Simulation summary

HSE06 gives a neutral F vacancy in Ba2Fe2OSe2F2 (space group I4/mmm) (36-atom cell) a N(E) within ~0.4 eV of E_F of 0.047 states/eV per atom, a spin polarisation near the Fermi level of -97.64 %, a total spin magnetic moment of the cell of 31 μB and a maximum site-projected spin moment of 3.462 μB.
vdW-DF3-opt1 gives BiGa2Sr5 (space group Fmmm, No. 69) a N(E) within ~0.4 eV of E_F of 0.845 states/eV per atom.
r2SCAN+D3(BJ) predicts that Ti8C4NO3 (space group R-3m, No. 166) has a N(E) within ~0.4 eV of E_F of 0.374 states/eV per atom.
HSE06 predicts that Y-site Sc in Y2BaS3 (space group P-3m1, No. 164) (1 out of 8) has a N(E) within ~0.4 eV of E_F of 0.332 states/eV per atom.
r²SCAN gives Sn-site Ti in SnLa4Se3 (space group I4/mmm, No. 139) (1 out of 4) (remark: doubtful: the run may have ended in a false, metastable or unconverged electronic or spin state) a N(E) within ~0.4 eV of E_F of 0.553 states/eV per atom, a total spin magnetic moment of the cell of 0.024 μB and a maximum site-projected spin moment of 0.003 μB.
PBEsol predicts that S-site Te (4-fold site) in Co8RuS8 (space group I4/mmm, No. 139) (1 out of 16) has a N(E) within ~0.4 eV of E_F of 0.543 states/eV per atom.
HSE06 gives Heusler AlAu2Sc a N(E) within ~0.4 eV of E_F of 0.339 states/eV per atom.
r²SCAN predicts that Nb-site Ag in A15 Nb3Ge (1 out of 24) has a N(E) within ~0.4 eV of E_F of 0.839 states/eV per atom.
WC gives Sc-site Zr in GaPtSc (space group Pnma, No. 62) (1 out of 8) a N(E) within ~0.4 eV of E_F of 0.560 states/eV per atom.
r²SCAN predicts that Cd substituting for Pd (15-fold site) in CaPd12 (space group P6/mmm) (8.33% Cd) (remark: doubtful) has a N(E) within ~0.4 eV of E_F of 1.176 states/eV per atom.
HISS predicts that Ga-site Pb in Ga2Rh2Ge (space group P-3m1, No. 164) (1 out of 12) (remark: doubtful: the cell isn't fully relaxed) has a N(E) within ~0.4 eV of E_F of 0.317 states/eV per atom.
GAM gives BiSc4Te3 (space group Cmmm, No. 65) a N(E) within ~0.4 eV of E_F of 0.721 states/eV per atom.
PBEsol gives Ge-site As in HfGe (space group Fm-3m, No. 225) (1 out of 16) a N(E) within ~0.4 eV of E_F of 0.281 states/eV per atom.
HISS gives In3La5O (space group Fmmm, No. 69) (remark: doubtful: the average over energy may be far from the value at the Fermi level itself, and can even change the other way) a N(E) within ~0.4 eV of E_F of 0.574 states/eV per atom.
r2SCAN+SOC gives Ga-site Pb in GaNiRu2Sc4 (space group R-3m, No. 166) (1 out of 4) a N(E) within ~0.4 eV of E_F of 0.509 states/eV per atom.
r2SCAN+D3(BJ) gives a neutral S vacancy defect (site 4 of 6) in ordered Hf0.6Zr0.4S1.2Te0.8 (space group P1, No. 1) (30-site supercell) a N(E) within ~0.4 eV of E_F of 0.376 states/eV per atom.
r²SCAN predicts that a neutral Sr vacancy defect in Ga4Cu3IrSr2 (space group P-4m2, No. 115) (30-site supercell) has a N(E) within ~0.4 eV of E_F of 0.491 states/eV per atom.
rev-vdW-DF2 gives a neutral Cu vacancy defect in AlCuCaBa (space group R3m, No. 160) (28-site supercell) a N(E) within ~0.4 eV of E_F of 0.953 states/eV per atom.
LDA gives Hf2Cu3Ga (space group Fmmm) a N(E) within ~0.4 eV of E_F of 0.689 states/eV per atom.
optB86b-vdW gives Sn-site Ga in SnAg3Se3 (space group R-3, No. 148) (1 out of 4) (remark: doubtful: the cells may differ in a second way, such as a distortion that only some of them made, so their differences needn't come from the stated change) a N(E) within ~0.4 eV of E_F of 0.260 states/eV per atom.
r²SCAN predicts that a neutral Ga vacancy defect (5-fold site) in Ga6NiCa (space group P4/mmm, No. 123) (32-site supercell) has a N(E) within ~0.4 eV of E_F of 0.303 states/eV per atom.
r²SCAN predicts that Si-site Sb in La4SiAs2Se (space group P2/m, No. 10) (1 out of 4) (remark: doubtful: the average over energy may be far from the value at the Fermi level itself, and can even change the other way) has a N(E) within ~0.4 eV of E_F of 0.211 states/eV per atom.
HSE06 gives a neutral Ta-on-Eu antisite defect in Ta2EuO6 (space group P4/mmm, No. 123) (36-site supercell) a N(E) within ~0.4 eV of E_F of 0.091 states/eV per atom, a spin polarisation near the Fermi level of -31.14 %, a total spin magnetic moment of the cell of 22.02 μB and a maximum site-projected spin moment of 6.833 μB.
GAM gives Nb3As2P (space group Imm2, No. 44) a N(E) within ~0.4 eV of E_F of 0.261 states/eV per atom.